{"compound": "ZB InP", "system": "point defect Ga_P, net magnetization 2 μB (q = +2), 3 μB (q = +1)", "method": "DD-r2SCAN", "remark": "one charge is never the lowest (negative U); the same atoms are lower as another defect; the spin is unsure; from an extrapolated curve; such barriers missed their lab check, and real ones can be far lower", "classical electron capture barrier at charge +2 from the configuration coordinate diagram [eV]": 0.21}
{"compound": "monoclinic HfO2", "space_group": "#14", "system": "H_i–N_O center, O site with Hf coordination number 3 and average bond distance 2.08 Å, supercell moment 0 μB for charge +2, 1 μB for charge +1", "method": "DD-r2SCAN", "remark": "a lower electronic state was found; one charge is never the lowest (negative U); the carrier changes its orbital on the way; one vibration describes it poorly; the host also self-traps holes; such barriers missed their lab check, and real ones can be far lower", "classical hole capture barrier at charge +1 from the configuration coordinate diagram [eV]": 0.20, "hole capture barrier from Marcus theory (initial charge state +1) [eV]": 0.11}
{"compound": "4H-CSi", "system": "V_C–Cl_C center, at two h-type C lattice sites, spin moment 1 μB in the 0 charge state and 0 μB in the -1 charge state", "method": "r2SCAN", "remark": "from an extrapolated curve; such barriers missed their lab check, and real ones can be far lower", "classical hole capture barrier at charge -1 from the configuration coordinate diagram [eV]": 1.80}
{"compound": "beta-Si3N4", "space_group": "P63/m", "system": "Sn on Si's site, net spin 1 μB at charge -1 and 0 μB at charge -2", "method": "DD-r2SCAN", "remark": "one charge is never the lowest (negative U); it has rearranged away from the named sites; one vibration describes it poorly; such barriers missed their lab check, and real ones can be far lower", "classical electron capture barrier at charge -1 from the configuration coordinate diagram [eV]": 0.01}
{"compound": "alpha-quartz O2Si", "space_group": "#154", "system": "point defect Au_i, net magnetization 1 μB (q = +2), 0 μB (q = +1)", "method": "HISS", "remark": "such barriers missed their lab check, and real ones can be far lower", "classical hole capture barrier at charge +1 from the configuration coordinate diagram [eV]": 0.01, "hole capture barrier from Marcus theory (initial charge state +1) [eV]": 0.00}
{"compound": "wurtzite GaN", "space_group": "P63mc", "system": "Pb on Ga's site, net spin 0 μB at charge +1 and 1 μB at charge 0", "method": "HSE06", "remark": "from an extrapolated curve; such barriers missed their lab check, and real ones can be far lower", "classical electron capture barrier at charge +1 from the configuration coordinate diagram [eV]": 0.01, "Marcus activation energy for electron capture by the defect in charge state +1 [eV]": 0.01, "hole capture barrier from Marcus theory (initial charge state 0) [eV]": 1.59}
{"compound": "diamond cubic Si", "space_group": "Fd-3m", "system": "vacancy of Si next to interstitial F, net spin 1 μB at charge 0 and 2 μB at charge -1", "method": "r2SCAN", "remark": "the spin is unsure; the carrier changes its orbital on the way; from an extrapolated curve; such barriers missed their lab check, and real ones can be far lower", "classical hole capture barrier at charge -1 from the configuration coordinate diagram [eV]": 0.94}
{"compound": "β-Ga2O3", "space_group": "#12", "system": "point defect Cu_Ga, Ga site with O coordination number 6 and average bond distance 2.00 Å, supercell moment 2 μB for charge 0, 1 μB for charge -1", "method": "r2SCAN", "remark": "from an extrapolated curve; such barriers missed their lab check, and real ones can be far lower", "classical electron capture barrier at charge 0 from the configuration coordinate diagram [eV]": 0.03}
{"compound": "alpha-Al2O3", "space_group": "#167", "system": "point defect Ru_Al, net magnetization 0 μB (q = -1), 1 μB (q = -2)", "method": "HSE06", "remark": "one charge is never the lowest (negative U); such barriers missed their lab check, and real ones can be far lower", "classical electron capture barrier at charge -1 from the configuration coordinate diagram [eV]": 0.30}